DFT results

When glassy Sn0.59Mg0.21Si0.2O1.79 is calculated with r²SCAN+rVV10 (remark: a learned potential made the glass), the mean Born charge of Mg is 2.17 e, the mean Born charge of O is -1.93 e, the mean Born charge of Si is 3.31 e and the mean Born charge of Sn is 3.97 e.
We ran r²SCAN+rVV10 on glassy Ti0.65Bi0.2Pb0.15O1.75 (remark: a learned potential made the glass) and found that its mean Born charge of Bi is 4.57 e, its mean Born charge of O is -2.69 e, its mean Born charge of Pb is 3.36 e and its mean Born charge of Ti is 5.05 e.
We ran r²SCAN+rVV10 on glassy Se0.79As0.21 (remark: a learned potential made the glass) and found that its mean Born charge of As is 1.64 e and its mean Born charge of Se is -0.43 e.
We ran r²SCAN+rVV10 on glassy Ta0.64Si0.23Hf0.13O2.32 (remark: a learned potential made the glass) and found that its mean Born charge of Hf is 5.28 e, its mean Born charge of O is -2.26 e, its mean Born charge of Si is 3.85 e and its mean Born charge of Ta is 5.77 e.